Task: estimate the CCSD(T)//ωB97X-D3(BJ) result for the gas-phase addition of H₂S to WOCl₄ to form W(OH)(SH)Cl₄ (remark: not checked against measurements).
Answer: reaction enthalpy at 298 K 62.5 kJ/mol

Task: estimate the PBE0-D3(BJ)//ωB97X-D3(BJ) result for the gas-phase addition MoO2(acac)2 + BH3 → MoH(O)(BH2O)(acac)2 (acac: acetylacetonate) (remark: not checked against measurements).
Answer: reaction enthalpy at 298 K -61.7 kJ/mol

Q: What does ωB97M-V//ωB97X-D3(BJ) give for the vapor-phase oxidative addition (OA) step Ir(CH₂CHCH₂)(CO)₃ + CH₃OH → IrH(CH₂CHCH₂)(CH₃O)(CO)₃ (remark: this method missed its lab check on transition metals' reaction enthalpies)?
A: The reaction enthalpy at 298 K is 57.6 kJ/mol, the Gibbs energy of reaction at 100 °C and 1 bar is 116.5 kJ/mol, the Gibbs energy of reaction at 200 °C and 1 bar is 132.8 kJ/mol, the Gibbs energy of reaction at 300 °C and 1 bar is 149.1 kJ/mol and the Gibbs energy of reaction at 400 °C and 1 bar is 165.2 kJ/mol.

Q: What does ωB97M-V//ωB97X-D3(BJ) give for the gas-phase ligand exchange TiCpCl3 + AlCl3 → TiCl4 + AlCpCl2 (remark: not checked against measurements)?
A: The reaction enthalpy at 298 K is 85.5 kJ/mol, the Gibbs energy of reaction at 100 °C and 1 bar is 85.1 kJ/mol, the Gibbs energy of reaction at 200 °C and 1 bar is 85.2 kJ/mol, the Gibbs energy of reaction at 300 °C and 1 bar is 85.2 kJ/mol and the Gibbs energy of reaction at 400 °C and 1 bar is 85.2 kJ/mol.